Calculated properties

bare InP(110), reaction Si2H6(g) → SiH3* + SiH3* (dissociative adsorption; SiH3 goes to the In atom and SiH3 to the P atom) at two top atoms that surface each other across a trough (bare In and bare P), 1.47 nm² supercell by rev-vdW-DF2//r²SCAN+rVV10 (remark: not checked against measurements) -> initial-state adsorption energy ΔE_ads (negative if energetically favourable) -0.58 eV, reaction energy ΔEr with respect to the isolated reactants -0.58 eV
OH-terminated amorphous SiO2 (4.1 OH nm⁻²), etch step (*O)2SiF2 + HBr(g) → (*O)SiBrF2 + *OH (HBr breaking the Si-O back bond; once the site has reacted with 1 HF), fourfold-coordinated Si, initially 1.57/1.58 Å from its F neighbors and 1.60/1.61 Å from its O neighbors, 1.61 Å bond dissociates, 1.45 nm² simulation cell by r²SCAN+rVV10 (remark: not checked against measurements; one patch of a glass that a learned potential made; one site of one small amorphous model; the surface is metastable, as it has a lower form) -> binding energy of the reactant to the surface (negative if bound) -0.40 eV, ΔE_rxn from isolated reactants to product 0.05 eV, relative energy of the product at the best site found (separated reactants as zero) -0.05 eV